Simulation summary

crystal; symmetry; case; method; remark; result
corundum-type indium sesquioxide; -; -1% biaxial strain in the (11-20) plane; PBE+D3(BJ); -; "energy relative to the unstrained cell 1.870 meV/atom; mean in-plane stress, positive in tension -2.299 GPa"
RbCuAlN2 (rubidium copper aluminum nitride); P-4m2; +1% biaxial strain in the (001) plane; PET-OMat-S (machine-learned potential); -; "energy relative to the unstrained cell 1.525 meV/atom; mean in-plane stress, positive in tension 1.428 GPa"
CuInW2O8 (copper indium tungsten oxide); C2/c; +2.4% biaxial strain in the (100) plane; PET-OMAD-S (machine-learned potential); -; "energy relative to the unstrained cell 7.805 meV/atom; mean in-plane stress, positive in tension 4.417 GPa"
ordered In0.5Ga0.5Se0.5Te0.5; P3m1; +3.6% shear strain between [11-20] and [1-100]; PBE+D3(BJ); -; "energy relative to the unstrained cell 2.867 meV/atom; shear stress 0.863 GPa"
Cd2PCl; R3m; +0.8% biaxial strain in the (0001) plane; vdW-DF-cx; -; "energy relative to the unstrained cell 1.026 meV/atom; mean in-plane stress, positive in tension 0.780 GPa"
alpha-Si3N4; P31c; +1% biaxial strain in the (0001) plane; MACE-MPA-0 (machine-learned potential); -; "energy relative to the unstrained cell 3.151 meV/atom; mean in-plane stress, positive in tension 4.709 GPa"
TiGeO4; Cmmm; -1% biaxial strain in the (100) plane; PW91; -; "energy relative to the unstrained cell 4.117 meV/atom; mean in-plane stress, positive in tension -6.038 GPa"
SnSb2Se2Te2; -; sheet, +0.8% uniaxial strain along a shortest lattice vector; PET-OMAD-S (machine-learned potential); -; "energy relative to the unstrained cell 0.206 meV/atom; uniaxial stress, positive in tension 0.398 N/m"
MoSSe; -; sheet, +1.5% uniaxial strain in its plane, at right angles to a shortest lattice vector, other dimensions held; MACE-MPA-0 (machine-learned potential); -; "energy relative to the unstrained cell 2.775 meV/atom; uniaxial stress, positive in tension 1.881 N/m"
PbSc2B2O7; R32; -2% uniaxial strain along [0001]; DFT-PBE; -; "energy relative to the unstrained cell 1.443 meV/atom; uniaxial stress, positive in tension -1.283 GPa"
ordered AlTe0.25Se0.5S0.25; P3m1; +1.5% biaxial strain in the (0001) plane, other dimensions held; DFT (LDA); -; "energy relative to the unstrained cell 4.149 meV/atom; mean in-plane stress, positive in tension 1.728 GPa"
barium titanium oxide; C2221; +1.6% biaxial strain in the (001) plane; rigid-ion Morse (force field); doubtful; "energy relative to the unstrained cell 6.459 meV/atom; mean in-plane stress, positive in tension 4.720 GPa"
Mg2Ge2N3Cl3; R3; +2.4% biaxial strain in the (10-10) plane; DFT-PBEsol; -; "energy relative to the unstrained cell 7.872 meV/atom; mean in-plane stress, positive in tension 3.528 GPa"
ordered HfRuAs0.5P0.5; P-6; -1% biaxial strain in the (0001) plane; SevenNet-0 (machine-learned potential); -; "energy relative to the unstrained cell 1.591 meV/atom; mean in-plane stress, positive in tension -1.609 GPa"
intermetallic TiCo2Al; P4/mmm; -4.5% uniaxial strain along [001], other dimensions held; DFT-PBEsol; doubtful; energy relative to the unstrained cell 23.70 meV/atom
2H-SiC; P63mc; -2% biaxial strain in the (11-20) plane; GFN1-xTB (tight binding); -; "energy relative to the unstrained cell 13.33 meV/atom; mean in-plane stress, positive in tension -9.626 GPa"
AlNbTe4 (aluminum niobium telluride); I222; +6.75% shear strain between [010] and [001]; rev-vdW-DF2; -; "energy relative to the unstrained cell 4.197 meV/atom; shear stress 0.581 GPa"
intermetallic PtNi5; Pmmm; -1% uniaxial strain along [001]; MEAM (force field); -; "energy relative to the unstrained cell 0.818 meV/atom; uniaxial stress, positive in tension -2.290 GPa"
monoclinic zirconium oxide; P21/c; +1.2% uniaxial strain along [100]; DFT-PBEsol; -; "energy relative to the unstrained cell 0.971 meV/atom; uniaxial stress, positive in tension 2.521 GPa"
wurtzite SiGe; P63mc; -4.5% uniaxial strain along [11-20], other dimensions held; PW91; -; "energy relative to the unstrained cell 23.96 meV/atom; uniaxial stress, positive in tension -8.030 GPa"
intermetallic CoCu; P-6m2; +1.6% biaxial strain in the (10-10) plane; CHGNet 0.3.0 (machine-learned potential); -; "energy relative to the unstrained cell 2.792 meV/atom; mean in-plane stress, positive in tension 2.873 GPa"
Al2PAs; P3m1; -4.5% biaxial strain in the (11-20) plane; GFN1-xTB (tight binding); -; "energy relative to the unstrained cell 30.56 meV/atom; mean in-plane stress, positive in tension -4.318 GPa"
ordered Ta0.5Nb0.5N; P3m1; -1% uniaxial strain along [11-20]; PET-MAD-S 1.6 (machine-learned potential); -; "energy relative to the unstrained cell 1.387 meV/atom; uniaxial stress, positive in tension -4.317 GPa"
Sn3SSe2; Cmmm; +2.4% shear strain between [100] and [001]; DFT (LDA); -; "energy relative to the unstrained cell 0.943 meV/atom; shear stress 0.506 GPa"